Calculations on the (1 0 0) face of TaMoN (tantalum molybdenum nitride) [P4/nmm] (6.2 Å film) with DFT-LDA yield a density of states within about 0.2 eV of the Fermi energy of 0.698 states/eV per atom.
Calculations on the Y₃Si₂I (11-20) surface [P-3m1] (6.2 Å film) with DFT (PBE) yield a density of states within about 0.2 eV of the Fermi energy of 0.921 states/eV per atom.
Calculations on Ti5AlI2 [I4/mmm] with DFT-LDA yield a density of states within about 0.2 eV of the Fermi energy of 1.018 states/eV per atom.
Calculations on the (1 0 0) face of TiSi (titanium silicide) [Cmmm] (7.2 Å film) with r2SCAN+rVV10 yield a density of states within about 0.2 eV of the Fermi energy of 0.593 states/eV per atom.
With DFT (r2SCAN), we obtain for TaW intermetallic [Cmme] a density of states within about 0.2 eV of the Fermi energy of 0.687 states/eV per atom and an average band velocity magnitude at EF of 5.995 10⁵ m/s.
Calculations on AlCu [P4/mmm] with DFT (PBE) yield a density of states within about 0.2 eV of the Fermi energy of 0.310 states/eV per atom and an average band velocity magnitude at EF of 9.423 10⁵ m/s.
Calculations on a (001) film of NiGe (about 12 Å thick, with Si for the outermost Ge) with DFT (r2SCAN) yield a density of states within about 0.2 eV of the Fermi energy of 0.397 states/eV per atom.
With DFT (PBEsol), we obtain for a (110) film of NiCuAl (about 12 Å thick) a density of states within about 0.2 eV of the Fermi energy of 0.449 states/eV per atom.
With DFT (PBEsol), we obtain for the (1 0 0) face of TaWO₄ (tantalum tungsten oxide) [Cmmm] (3.5 Å film) a density of states within about 0.2 eV of the Fermi energy of 0.631 states/eV per atom.
With DFT (PBE), we obtain for a slab cut parallel to the (001) plane of FeCoNi intermetallic (about 12 Å thick (on the ordered crystal's own axes), with Ru for the outermost Fe) a density of states within about 0.2 eV of the Fermi energy of 1.235 states/eV per atom, a spin polarisation of the electronic states near the Fermi level of -47.03 % and a largest atomic spin magnetic moment of 2.763 μ_B.
With DFT (PBEsol), we obtain for MgLiBi intermetallic [F-43m] a density of states within about 0.2 eV of the Fermi energy of 0.247 states/eV per atom and an average band velocity magnitude at EF of 6.543 10⁵ m/s.
Calculations on a slab cut parallel to the (0001) plane of Ni₂In₃ intermetallic (about 10 Å thick) with DFT (PBE) yield a density of states within about 0.2 eV of the Fermi energy of 0.456 states/eV per atom.
With DFT (r2SCAN), we obtain for WMoGe₂Si₂ [Cmmm] a density of states within about 0.2 eV of the Fermi energy of 0.111 states/eV per atom.
With DFT (PBE), we obtain for the rock-salt TiN (1 1 0) surface [Fm-3m] (13.4 Å film) a density of states within about 0.2 eV of the Fermi energy of 0.413 states/eV per atom.
Calculations on Zr₂SSe₂Te [Pm] with SCAN (remark: doubtful) yield a density of states within about 0.2 eV of the Fermi energy of 0.080 states/eV per atom.
With DFT (r2SCAN), we obtain for the NbVCO (11-20) surface [R3m] (9.1 Å film) a density of states within about 0.2 eV of the Fermi energy of 0.576 states/eV per atom.